First-principles data

| Compound | Symmetry | Case | Method | Remark | Result |
|---|---|---|---|---|---|
| amorphous Al₂O₃ on an amorphous InGaZnO₄ substrate | - | O atom (bonded to 1 Al at 1.76 Å and 2 In at 2.00 to 2.15 Å; 4.5 Å from the defect's centre; 2.0 Å into the amorphous InGaZnO4 from the interface) at an O vacancy with added 2 Cl (charge +2; 1.2 Å into the amorphous InGaZnO4 from the interface) in a stack | PBEsol ΔSCF on HSE06 geometries | atoms' shifts narrowly missed their lab check; one small model of the interface; includes a wider rearrangement of the stack | XPS binding-energy shift of O 1s from the same atom's defect-free value 0.75 eV; ΔE_B^initial(O 1s) vs. the same atom without the defect 0.71 eV; O 1s chemical shift due to final-state effects, relative to the same atom in the defect-free system 0.04 eV |
| amorphous phase of In-Ga-Zn-O with 2:1:3 cation stoichiometry | - | O atom (bonded to 4 Zn; 3.86 Å from the defect) at an O vacancy holding one H (charge +1; as H on metal; the missing O was bonded to 1 In, 1 Ga and 2 Zn; nearest metals Zn at 1.8 Å, Zn at 1.9 Å, In at 2.2 Å, Ga at 2.3 Å and Zn at 3.4 Å) | DFT-r2SCAN | such values missed their lab check; a learned potential made the glass | ¹⁷O quadrupolar coupling constant C_Q 4.17 MHz; η (EFG) 0.45 |
| gaseous HOBr | - | name: hypobromous acid | G0W0@ωB97X-D3(BJ)//ωB97X-D3(BJ) | not checked against measurements | binding energy of occupied level 6, counted from the highest, with levels of like energy grouped 24.7 eV; binding energy of occupied level 7, counted from the highest, with levels of like energy grouped 32.5 eV |
| As substituting for one Zr atom at a depth of 4.6 Å in Si-terminated ZrSi₂(021) | - | axes c < a < b | rev-vdW-DF2 | this method missed its lab check on pure metals; metastable, as a structure with a displaced host atom lies lower | As-on-Zr defect formation energy E_f (chemical potentials: gas-phase AsH₃ − 3/2 H₂ for As, elemental solid for Zr) 3.39 eV |
| a-Ga-Zn-O (cation ratio Ga:Zn = 1:2) | - | O atom (neighbours Zn at 1.86 Å (which has 3 O), Zn at 1.95 Å (4 O), Zn at 1.96 Å (4 O), Zn at 2.08 Å (4 O)), defect-free, quenched sample 6, 1 eV broadening, energy scale calibrated to ZnO's measured peak | LAK with a full core hole on r2SCAN geometries | not checked against measurements; a learned potential made the glass | cross section at the 1st of 3 maxima in the O K-edge NEXAFS spectrum 1.11 Mb; maximum cross-section σ_max of O K-edge absorption peak 2 of 3 0.40 Mb; σ_peak (O K-edge XAS, peak 3 of 3) 0.43 Mb |
| otherwise clean Si₀.₅Ge₀.₅(001)-2×1 with its in-plane lattice constant fixed to that of Si (strain −2.0%) | - | reaction SiH2CH3* → SiH(CH3)* + H* (decomposition of an adsorbed fragment; the group's H moves to a surface Si atom that is three or more bonds from its site, and its Si atom bonds to a surface Ge atom that is two bonds from its site) at the two atoms of one dimer (Si-SiH2CH3 and Si-H), 2.36 nm² cell | r2SCAN+rVV10 | a structure isn't fully relaxed; one random arrangement of the alloy; the reference surface relaxed to a lower form | ΔE_ZPE of activation -0.11 eV |
| beta-Ga2O3 | C2/m | Hf on Ga's site next to Li on Ga's site, charge +1, spin 1, on the Ga site with 4 O at a mean 1.84 Å and the Ga site with 6 O at a mean 2.00 Å, about C1 symmetry, nucleus: O with 1 Li at 1.94 Å and 2 Ga at 2.01 to 2.02 Å, with the most spin | DFT-HSE06 | - | ¹⁷O HFC principal value A_ii (lowest in magnitude) 42.3 MHz; ¹⁷O HFC principal value A_ii (second largest in magnitude) 43.6 MHz; ¹⁷O HFC principal value A_ii (greatest in magnitude) -158 MHz; core-polarization contribution to the ¹⁷O isotropic hyperfine coupling constant 57.6 MHz |
| MgO | No. 225 | pair made of B replacing Mg and B replacing Mg, charge -1, C2v symmetry, local vibrational mode: the 2nd highest of 5, shared by the defect's B and B | DFT-r2SCAN | - | mode kinetic energy fraction on one of the two defect B atoms 0.34; mode kinetic energy fraction on the second of the defect's two B atoms 0.33; fraction of the mode's kinetic energy on an O atom 1.45 Å from the defect's B (larger fraction of 2 such atoms) 0.14; fraction of the mode's kinetic energy on an O atom 1.45 Å from the defect's B (smaller fraction of 2 such atoms) 0.13; angle of the mode eigenvector to a ⟨100⟩ axis at one of the defect's two boron atoms 1 ° |